DFT results

hexagonal PmCl₃ in P6₃/mmc | r²SCAN+rVV10 | m*_DOS (electrons) 0.86 mₑ | CB effective density of states at 300 K 2e+19 cm^-3 | ΔE to next CB 0.50 eV | hole eff. mass 1.6 mₑ | hole DOS effective mass 2.0 mₑ | 300 K effective density of valence-band states NV 6.9e+19 cm^-3
tetragonal Sc₁₂TiIn₃ in P4/mmm | r²SCAN | 3d-projected local density of states at the Fermi level per eV per scandium atom 0.71 | 3d-projected local density of states at the Fermi level per eV per titanium atom 0.67 | 5s-projected local density of states at the Fermi level per eV per indium atom 0.005 | 5p-projected local density of states at the Fermi level per eV per indium atom 0.19
Pt2FeGa in I4/mmm | r²SCAN | slope of ln(magnetic moment) vs. ln(volume) 0.35 | K 209 GPa
orthorhombic BaCuScTeS₂ in Cmcm | r²SCAN+rVV10 | occupied Te 5s band centre relative to the VBM -11.49 eV | 5p orbital population per Te atom (occupied states) 4.9 | occupied Te 5p band centre relative to the VBM -3.07 eV | 3p orbital population per S atom (occupied states) 5.1 | occupied S 3p band centre relative to the VBM -3.55 eV
monoclinic ZrAu₆Ga in C2/m | r²SCAN | unscreened plasma frequency 3.55 eV | r.m.s. Fermi speed 6.04 ×10⁵ m/s | bulk resistivity × electron mean free path 25.3 ×10⁻¹⁶ Ω m² | min. plasma freq. 2.65 eV | maximum plasma frequency 4.20 eV | electrical resistivity times electron mean free path (ρ·λ) for transport along the best axis 18.3 ×10⁻¹⁶ Ω m²
rhombohedral La₅Y₃Se₈ in R3̄m | r²SCAN+rVV10 | mean La Bader volume 23.4 Å3 | mean Y Bader volume 16.3 Å3 | mean Se Bader volume 32.0 Å3
hexagonal Y₂Ru₃Si in P6₃/mmc | r²SCAN | mean Y Bader volume 14.4 Å3 | mean Ru Bader volume 19.9 Å3 | mean Si Bader volume 16.1 Å3
monoclinic SrSnSi in C2/m | r²SCAN | elastic modulus c44 22.9 GPa | elastic modulus c55 29.9 GPa | elastic modulus c66 27.5 GPa | elastic modulus c15 -6.8 GPa | elastic modulus c25 -1.1 GPa | elastic modulus c35 -9.1 GPa
trigonal Ba₃Se₂S in P3̄m1 | r²SCAN+rVV10 | m*_DOS (electrons) 1.0 mₑ | CB effective density of states at 300 K 2.7e+19 cm^-3 | ΔE to next CB 1.40 eV | hole eff. mass 0.94 mₑ | hole DOS effective mass 2.0 mₑ | 300 K effective density of valence-band states NV 6.9e+19 cm^-3
hexagonal LaRuAl₃ in P6₃/mmc | r²SCAN | minimum Ru–Al interatomic distance 2.33 Å | minimum La–Al interatomic distance 3.24 Å
cubic CaMgCu₄ in F4̄3m | r²SCAN | imaginary dielectric function ε2 (interband only) at 3 eV 8.0 | imaginary dielectric function ε2 (interband only) at 5 eV 3.7
orthorhombic LaPtIn₄ in Cmcm | r²SCAN | shear modulus G 33.4 GPa | Young modulus 87.6 GPa | Poisson's ratio 0.31 | crystal density 9.10 g/cc | K 76.6 GPa | elastic anisotropy (universal index) 0.78
tetragonal BaIrInGe in P4/nmm | r²SCAN | density of states at the Fermi energy 0.26 per eV per atom
monoclinic C₈H₁₇BrN₂ in P2₁ | r²SCAN+rVV10 | computed Eg 5.1 eV
Y6BiP2Te3 in C2/m | r²SCAN+rVV10 | optical absorption per unit volume of a small spherical particle in water between 400 and 700 nm 12 μm²/μm³ | optical absorption per unit volume of a small spherical particle in water between 700 and 1350 nm 12 μm²/μm³
tetragonal HfTiN₂ in I4₁/amd | r²SCAN | CIELAB lightness L* 87 | redness (a*) 2 | colour coordinate b* 37 | C*ab 37